First-principles data

DFT-r2SCAN run on Br10 Rb1 S2 Ta2 Tl3 [Pmm2, No. 25] (remark: doubtful) finished: hole mass (harmonic mean over directions) = 1.431 m_e
DFT-HSE06 run on In4Al2P3SbAs2 [R3] finished: computed band gap = 0.94 eV
SevenNet-0 (machine-learned potential) run on Ca3 Ge1 In3 Pd2 [P-62m, No. 189] finished: bulk modulus = 56 GPa
PET-OMat-S (machine-learned potential) run on CoPtNi2Al4 [I4/mmm], neutral Co-on-Pt antisite, 32-atom cell, from the pure elements finished: defect formation energy = 0.55 eV
TASK run on O2 Si1 [R-3, No. 148] finished: computed widest gap near the Fermi level = 8.404 eV, computed gap between filled and empty levels = 8.404 eV [observed: O2 Si1 (α-quartz, P3121): band gap = 8.9 eV]
PET-OMat-S (machine-learned potential) run on CdAl4P4Se [R3m], neutral P vacancy (site 3 of 4), 40-atom cell, from the pure elements finished: defect formation energy = 3.82 eV
optPBE-vdW run on KAuSe [Cmcm], (010) surface, 16.3 Å film finished: computed band gap = 1.79 eV
HSEsol run on Hf2Ti4In3 [C2/m], (100) surface, 6.9 Å film (remark: doubtful: it includes the strain energy of another functional's geometry) finished: surface energy = 1.89 J/m²
SCAN+rVV10 run on HfTaNb2C4 [R3m] finished: density of states within about 0.4 eV of the Fermi level = 0.299 states/eV per atom
DFT-r2SCAN run on Mo1 Os1 Te4 W1 [P-1, No. 2] finished: volume = 26.0 Å³ per atom
DFT (LDA) run on Br6 K1 Rb5 [Cm, No. 8] finished: volume = 36.5 Å³ per atom
DFT-HSE06 run on Ba1 Cu1 Ga2 (110) surface [Cmcm, No. 63], 7.8 Å film finished: computed band gap = 0.00 eV